Calculated properties

Compound & Case & Method & Remark & Peak emission energy E$_{em}$ for hole capture at charge 0 (if radiative) [eV] \\
\hline
gallium(III) phosphide & Co interstitial (Co$_{i}$) & r²SCAN with HSE06 band edges & a lower state may be missing; such peaks were too low in GaN & 1.01 \\